Computed values

| Crystal | Symmetry | System | Theory | Result |
|---|---|---|---|---|
| PdPt3Cu2 | P-3m1 | - | r²SCAN | interband part of Im ε(ω) at a photon energy of 3 eV 11; interband part of Im ε(ω) at a photon energy of 5 eV 4.8 |
| Ba2MgB2O6 | R-3m | - | r²SCAN + SOC | SOC-corrected r2SCAN band gap 5.60 eV |
| BaZnAlGe2 | I-4m2 | - | r²SCAN | average QTAIM charge of Ba 1.28 e; average QTAIM charge of Zn 0.12 e; average QTAIM charge of Al 1.56 e; average QTAIM charge of Ge -1.48 e |
| WFe14Al | P4/mmm | - | r²SCAN + SOC | magnetocrystalline anisotropy coefficient -1.60 MJ/m³; magnetic anisotropy ΔE -0.14 meV per magnetic atom; spin part of the magnetisation 2.07 T |
| Rb7O2BrCl2 | Imm2 | - | r²SCAN + SOC | spin splitting ΔE_VB 0.00 meV; SOC-induced conduction-band spin splitting 0.00 meV |
| AuYSb | P3m1 | 121Sb Mössbauer spectrum | r²SCAN+rVV10 | δ_IS (Sb, rel. to InSb) 1.39 mm/s; eQV_zz(Sb) 1.80 mm/s; electric field gradient V_zz at Sb -4.12 ×10²¹ V/m²; EFG asymmetry parameter η at the Sb site 0.00 |
| La2Ni2I | P-6m2 | - | r²SCAN+rVV10 | volume-specific absorption cross-section σ_abs/V of a small sphere in H₂O (400–700 nm) 18 μm²/μm³; volume-specific absorption cross-section σ_abs/V of a small sphere in H₂O (700–1350 nm) 6.6 μm²/μm³ |
| TcHBrCl6 | P1 | - | r²SCAN+rVV10 | m_h* at 25° from [01−1] 10 mₑ; m_h* at 27° from [10−1] 19 mₑ |